When TaSi$_{3}$CGe$_{3}$ (Pmm2) is calculated with PET-MAD-S 1.6 (machine-learned potential), the bulk elastic modulus is 102 GPa. We ran PET-OMAD-S (machine-learned potential) on LiCdBi (F-43m) and found that its bulk elastic modulus is 38 GPa. We ran DFT-PBEsol on Hf$_{4}$SnC$_{2}$As (P-6m2) and found that its bulk elastic modulus is 163 GPa. We ran hybrid DFT (HSE06) on Ag$_{2}$ZnI$_{4}$ (I-4) and found that its bulk elastic modulus is 13 GPa. We ran DFT-PBEsol on YSc$_{3}$S$_{8}$ (P1) and found that its bulk elastic modulus is 83 GPa. We ran DFT (r2SCAN) on Au$_{2}$Na$_{5}$Ag (P-4m2) and found that its bulk elastic modulus is 29 GPa. We ran DFT (r2SCAN) on NiIn$_{2}$ (I4/mcm) and found that its bulk elastic modulus is 77 GPa. We ran hybrid DFT (HSE06) on Ag$_{2}$Cu$_{2}$Sn (I4mm) and found that its bulk elastic modulus is 83 GPa.